{"compound": "glassy Ga2O3", "system": "O atom (bonded to 4 Ga; 3.00 Å from the defect) at an O vacancy holding two H (charge 0; as two H on metals; the missing O was bonded to 3 Ga; nearest metals Ga at 1.7 Å, Ga at 1.9 Å, Ga at 2.1 Å, Ga at 2.9 Å and Ga at 3.2 Å)", "method": "r2SCAN", "remark": "not checked against measurements; a learned potential made the glass; with the core hole its sign may differ", "initial-state oxygen 1s core-electron binding energy minus its mean value in the film without defects [eV]": 0.30, "initial-state chemical shift of the O 1s XPS binding energy from the same atom's defect-free value [eV]": 0.01}
{"compound": "glassy In2O3", "system": "O atom (bonded to 4 In; 3.92 Å from the defect) at an O vacancy (charge +2; the missing O was bonded to 4 In; nearest metals In at 2.2 Å, In at 2.4 Å, In at 2.4 Å, In at 2.7 Å and In at 4.0 Å)", "method": "r2SCAN", "remark": "not checked against measurements; a learned potential made the glass; without the cell's charged background, about 0.2 eV higher per unit of positive charge; with the core hole its sign may differ", "initial-state oxygen 1s core-electron binding energy minus its mean value in the film without defects [eV]": 0.18, "initial-state chemical shift of the O 1s XPS binding energy from the same atom's defect-free value [eV]": 0.15}
{"compound": "amorphous In-Zn oxide (In:Zn = 1:3)", "system": "O atom (bonded to 1 In and 3 Zn; 3.47 Å from the defect) at interstitial H (charge -1; as a hydroxyl; nearest metals In at 2.4 Å, Zn at 2.5 Å, Zn at 2.6 Å, Zn at 2.8 Å and Zn at 2.9 Å)", "method": "r2SCAN", "remark": "not checked against measurements; a learned potential made the glass; it may ionize in a larger cell; metals trap two of the electrons, and in HSE06 such forms are almost never as stable as charge +1; includes a lasting rearrangement of the glass; without the cell's charged background, about 0.2 eV higher per unit of positive charge; with the core hole its sign may differ", "initial-state oxygen 1s core-electron binding energy minus its mean value in the film without defects [eV]": 0.28, "initial-state chemical shift of the O 1s XPS binding energy from the same atom's defect-free value [eV]": 0.31}
{"compound": "amorphous In-Ga-Zn oxide (In:Ga:Zn = 10:1:1)", "system": "O atom (neighbours In at 2.08 Å (which has 5 O), In at 2.20 Å (5 O), In at 2.27 Å (6 O)), defect-free, quenched sample 1", "method": "r2SCAN", "remark": "not checked against measurements; a learned potential made the glass", "initial-state oxygen 1s core-electron binding energy minus its mean value in the film without defects [eV]": 0.01}
{"compound": "amorphous InGaZnO_x (In/Ga/Zn molar ratio 4/2/3)", "system": "O atom (bonded to 1 In, 1 Ga and 2 Zn; 3.20 Å from the defect) at an O vacancy (charge 0; the missing O was bonded to 1 In, 1 Ga and 1 Zn; nearest metals Ga at 1.5 Å, In at 1.7 Å, Zn at 2.3 Å, In at 3.2 Å and Zn at 3.4 Å)", "method": "r2SCAN", "remark": "not checked against measurements; a learned potential made the glass; with the core hole its sign may differ", "initial-state oxygen 1s core-electron binding energy minus its mean value in the film without defects [eV]": 0.32, "initial-state chemical shift of the O 1s XPS binding energy from the same atom's defect-free value [eV]": -0.15}
{"compound": "amorphous InGaZnO_x (In/Ga/Zn molar ratio 5/1/3)", "system": "O atom (bonded to 2 In and 2 Zn; 3.51 Å from the defect) at interstitial H (charge -1; as a hydroxyl; nearest metals Ga at 2.4 Å, Ga at 2.5 Å, In at 2.6 Å, Zn at 3.0 Å and In at 3.1 Å)", "method": "r2SCAN", "remark": "not checked against measurements; a learned potential made the glass; it may ionize in a larger cell; metals trap two of the electrons, and in HSE06 such forms are almost never as stable as charge +1; includes a lasting rearrangement of the glass; without the cell's charged background, about 0.2 eV higher per unit of positive charge; with the core hole its sign may differ", "initial-state oxygen 1s core-electron binding energy minus its mean value in the film without defects [eV]": 0.08, "initial-state chemical shift of the O 1s XPS binding energy from the same atom's defect-free value [eV]": -0.11}
{"compound": "amorphous Ga-Zn-O with Ga:Zn = 2:1", "system": "O atom (bonded to 2 Ga and 2 Zn; 3.15 Å from the defect) at interstitial H (charge +1; as a hydroxyl; nearest metals Ga at 2.4 Å, Zn at 2.5 Å, Zn at 2.5 Å, Ga at 2.7 Å and Ga at 2.8 Å)", "method": "r2SCAN", "remark": "not checked against measurements; a learned potential made the glass; without the cell's charged background, about 0.2 eV higher per unit of positive charge; with the core hole its sign may differ", "initial-state oxygen 1s core-electron binding energy minus its mean value in the film without defects [eV]": 0.43, "initial-state chemical shift of the O 1s XPS binding energy from the same atom's defect-free value [eV]": 0.32}
{"compound": "amorphous In-Ga-Zn oxide (In:Ga:Zn = 3:2:1)", "system": "O atom (bonded to 2 In, 1 Ga and 1 Zn; 2.43 Å from the defect) at an O vacancy (charge +2; the missing O was bonded to 3 In and 1 Ga; nearest metals Ga at 2.1 Å, In at 2.3 Å, In at 2.4 Å, In at 2.8 Å and Zn at 2.9 Å)", "method": "r2SCAN", "remark": "not checked against measurements; a learned potential made the glass; includes a lasting rearrangement of the glass; without the cell's charged background, about 0.2 eV higher per unit of positive charge; with the core hole its sign may differ", "initial-state oxygen 1s core-electron binding energy minus its mean value in the film without defects [eV]": 0.28, "initial-state chemical shift of the O 1s XPS binding energy from the same atom's defect-free value [eV]": 0.09}
{"compound": "amorphous InGaZnO_x (In/Ga/Zn molar ratio 2/1/1)", "system": "O atom (of a hydroxyl; neighbours Ga at 1.89 Å (which has 4 O), Zn at 2.04 Å (5 O); H at 1.005 Å; 1.0 Å from the defect) at interstitial H (charge +1; as a hydroxyl; nearest metals Zn at 2.3 Å, Ga at 2.4 Å, Zn at 2.9 Å, Zn at 3.0 Å and In at 3.0 Å)", "method": "r2SCAN", "remark": "not checked against measurements; a learned potential made the glass; the structure isn't a minimum in HSE06; without the cell's charged background, about 0.2 eV higher per unit of positive charge; with the core hole its sign may differ", "initial-state oxygen 1s core-electron binding energy minus its mean value in the film without defects [eV]": 0.53, "initial-state chemical shift of the O 1s XPS binding energy from the same atom's defect-free value [eV]": 0.48}
{"compound": "amorphous In-Ga-O with In:Ga = 1:1", "system": "O atom (bonded to 3 In and 1 Ga; 3.61 Å from the defect) at interstitial H (charge +1; as a hydroxyl; nearest metals Ga at 2.4 Å, In at 2.6 Å, In at 2.6 Å, In at 2.9 Å and In at 3.2 Å)", "method": "r2SCAN", "remark": "not checked against measurements; a learned potential made the glass; without the cell's charged background, about 0.2 eV higher per unit of positive charge; with the core hole its sign may differ", "initial-state oxygen 1s core-electron binding energy minus its mean value in the film without defects [eV]": 0.14, "initial-state chemical shift of the O 1s XPS binding energy from the same atom's defect-free value [eV]": 0.04}
{"compound": "InGaZnO4 (amorphous, low density, 5.53 g/cm³)", "system": "O atom (bonded to 3 In and 1 Zn; 3.23 Å from the defect) at an O vacancy (charge 0; the missing O was bonded to 2 In and 1 Zn; nearest metals In at 1.6 Å, In at 1.9 Å, Zn at 3.4 Å, Zn at 3.4 Å and Zn at 3.5 Å)", "method": "r2SCAN", "remark": "not checked against measurements; a learned potential made the glass; with the core hole its sign may differ", "initial-state oxygen 1s core-electron binding energy minus its mean value in the film without defects [eV]": -0.08, "initial-state chemical shift of the O 1s XPS binding energy from the same atom's defect-free value [eV]": 0.12}
{"compound": "amorphous InGaZnO_x (In/Ga/Zn molar ratio 3/1/2)", "system": "O atom (bonded to 1 Ga and 3 Zn; 2.84 Å from the defect) at an O vacancy (charge 0; the missing O was bonded to 2 In, 1 Ga and 1 Zn; nearest metals Ga at 1.5 Å, In at 1.9 Å, Zn at 2.0 Å, In at 2.6 Å and Ga at 3.0 Å)", "method": "r2SCAN", "remark": "not checked against measurements; a learned potential made the glass; with the core hole its sign may differ", "initial-state oxygen 1s core-electron binding energy minus its mean value in the film without defects [eV]": -0.11, "initial-state chemical shift of the O 1s XPS binding energy from the same atom's defect-free value [eV]": 0.11}